Crystal; System; Theory; Remark; Result
vdW trilayer of MoS2 (AbA, bottom), MoS2 (CaC, middle) and WS2 (AcA, top); registry given bottom first, anions in caps, strained to a shared lattice constant a; HSE06 on r2SCAN+rVV10 geometries; not checked against measurements; "valence-band maximum (VBM) at Γ vs. vacuum above the slab -5.752 eV; layer 1 character of the valence-band maximum (bottom layer = 1) 16 %; layer 2 character of the valence-band maximum (bottom layer = 1) 50 %; layer 3 character of the valence-band maximum (bottom layer = 1) 33 %; EC(K) − E_vac,top -4.199 eV; CBM weight on layer 1 from the bottom 0.00 %"
a 5-layer stack of WS2 in AbA BcB CaC BcB AbA stacking; sites lettered from the bottom, anions in capitals; DFT (LDA); not checked against measurements; "valence band edge referenced to the upper vacuum level -5.167 eV; EC − E_vac,top -4.217 eV"
a 5-layer stack of WSe2 in AbA CaC AcA BaB AbA stacking; sites lettered from the bottom, anions in capitals; r2SCAN+rVV10; not checked against measurements; "valence-band maximum (VBM) at Γ vs. vacuum above the slab -5.027 eV; layer 1 character of the valence-band maximum (bottom layer = 1) 10 %; layer 2 character of the valence-band maximum (bottom layer = 1) 35 %; layer 3 character of the valence-band maximum (bottom layer = 1) 36 %; layer 4 character of the valence-band maximum (bottom layer = 1) 15 %; layer 5 character of the valence-band maximum (bottom layer = 1) 2 %"
untwisted double-layer MoSe2 with staggered AbA BcB stacking order; layers pressed together at 2 GPa, registry given from bottom to top, anions as capital letters; rev-vdW-DF2 with spin-orbit coupling; not checked against measurements; "valence-band maximum (VBM) at Γ vs. vacuum above the slab -5.208 eV; layer 1 character of the valence-band maximum (bottom layer = 1) 46 %; layer 2 character of the valence-band maximum (bottom layer = 1) 54 %; conduction band minimum at 0.56 of the way along Γ–K relative to the top vacuum level -4.225 eV; CBM weight on layer 1 from the bottom 61 %; CBM weight on layer 2 from the bottom 39 %"
an SnS-type monolayer of GeS; at -2% strain along the zigzag axis with the other axis held, relaxed from a polar start; PBEsol with spin-orbit coupling; not checked against measurements; "valence band maximum relative to the vacuum above (at 0.80 of the way from Γ to X) -4.421 eV; conduction band minimum at 0.80 of the way along Γ–Y relative to the top vacuum level -3.453 eV"
single layer of Ga2S3 adopting an α-In2Se3-type lattice; +4% in-plane biaxial strain, relaxed starting from a polar phase, metal coordination number 4 in the lower sublayer and 6 in the upper; HSE06 on r2SCAN+rVV10 geometries; not checked against measurements; "VBM vs. upper vacuum level (at 0.36 of Γ→M) -7.705 eV; conduction band edge at Γ with respect to the vacuum level above the slab -5.358 eV"
a stack of α-In2Se3-type In2S3 (fourfold side down), α-In2Se3-type In2S3 (fourfold side down) and α-In2Se3-type In2S3 (fourfold side up) (bottom to top) in AbBcA BaAcB AcBbA stacking; sites lettered from the bottom, anions in capitals; rev-vdW-DF2 with spin-orbit coupling; "not checked against measurements; rough, as the gap is nearly or fully closed"; "valence band edge Ev relative to the upper vacuum level (at fractional position 0.41 along the line from Γ to K) -5.557 eV; layer 1 character of the valence-band maximum (bottom layer = 1) 0.00 %; layer 2 character of the valence-band maximum (bottom layer = 1) 54 %; layer 3 character of the valence-band maximum (bottom layer = 1) 46 %; conduction band edge at Γ with respect to the vacuum level above the slab -5.645 eV; CBM weight on layer 1 from the bottom 88 %"
an antiparallel bilayer of PtSe2 on SnS2 in AbC AcB stacking; sites lettered from the bottom, anions in capitals, strained to a common lattice; optB86b-vdW; not checked against measurements; "valence band edge referenced to the upper vacuum level -5.782 eV; EC − E_vac,top -5.292 eV"
bilayer of α-In2Se3-type Ga2Se3 (fourfold side down) in AbBcA CbBaC stacking; stacking order: bottom → top, anions: uppercase; DFT (LDA); "not checked against measurements; rough, as the gap is nearly or fully closed"; "valence band edge referenced to the upper vacuum level -6.168 eV; EC − E_vac,top -6.103 eV"
bilayer of WSSe (S-W-Se from the bottom) on MoSSe (S-Mo-Se from the bottom) in AbA CaC stacking; registry given bottom first, anions in caps, strained to a shared lattice constant a; optB86b-vdW; not checked against measurements; "valence band edge referenced to the upper vacuum level -4.606 eV; EC − E_vac,top -3.513 eV"
a 4-layer stack of H-MoTe2 in AbA CaC BcB CbC stacking; sites lettered from the bottom, anions in capitals; optB86b-vdW; not checked against measurements; "valence band edge referenced to the upper vacuum level -4.915 eV; EC − E_vac,top -4.085 eV"
a 5-layer stack of MoS2 in AbA BcB AbA CaC AcA stacking; sites lettered from the bottom, anions in capitals; HSE06 on r2SCAN+rVV10 geometries; not checked against measurements; "valence-band maximum (VBM) at Γ vs. vacuum above the slab -5.693 eV; layer 1 character of the valence-band maximum (bottom layer = 1) 10 %; layer 2 character of the valence-band maximum (bottom layer = 1) 40 %; layer 3 character of the valence-band maximum (bottom layer = 1) 36 %; layer 4 character of the valence-band maximum (bottom layer = 1) 13 %; layer 5 character of the valence-band maximum (bottom layer = 1) 2 %"
a parallel bilayer of PtSe2 in AbC AbC stacking; sites lettered from the bottom, anions in capitals; rev-vdW-DF2 with spin-orbit coupling; not checked against measurements; "valence band edge Ev relative to the upper vacuum level (at fractional position 0.21 along the line from Γ to K) -5.089 eV; layer 1 character of the valence-band maximum (bottom layer = 1) 50 %; layer 2 character of the valence-band maximum (bottom layer = 1) 50 %; conduction band minimum (CBM) relative to the top-side vacuum level, at 0.52 of the way from Γ to M -4.807 eV; CBM weight on layer 1 from the bottom 50 %; CBM weight on layer 2 from the bottom 50 %"
stack of α-In2Se3 (fourfold side down), α-In2Se3 (fourfold side up) and α-In2Se3 (fourfold side down) (bottom to top) in AbBcA CaBbC AbBcA stacking; stacking order: bottom → top, anions: uppercase; HSE06 on r2SCAN+rVV10 geometries; not checked against measurements; "VBM vs. upper vacuum level (at 0.30 of Γ→M) -6.906 eV; layer 1 character of the valence-band maximum (bottom layer = 1) 50 %; layer 2 character of the valence-band maximum (bottom layer = 1) 50 %; layer 3 character of the valence-band maximum (bottom layer = 1) 0.00 %; conduction band edge at Γ with respect to the vacuum level above the slab -5.715 eV; CBM weight on layer 1 from the bottom 12 %"
a stack of MoSe2, MoSe2 and WSe2 (bottom to top) in AbA BcB AbA stacking; sites lettered from the bottom, anions in capitals, strained to a common lattice; rev-vdW-DF2 with spin-orbit coupling; not checked against measurements; "K-point valence band edge referenced to the upper vacuum level -5.090 eV; layer 1 character of the valence-band maximum (bottom layer = 1) 0.00 %; layer 2 character of the valence-band maximum (bottom layer = 1) 0.00 %; layer 3 character of the valence-band maximum (bottom layer = 1) 100 %; conduction band minimum at 0.56 of the way along Γ–K relative to the top vacuum level -4.151 eV; CBM weight on layer 1 from the bottom 41 %"
monolayer GeSe in the SnS structure; initially polar structure relaxed at +2% armchair strain and fixed zigzag cell length; PBEsol with spin-orbit coupling; not checked against measurements; "valence band maximum relative to the vacuum above (at 0.79 of the way from Γ to X) -4.413 eV; conduction band minimum at 0.80 of the way along Γ–Y relative to the top vacuum level -3.511 eV"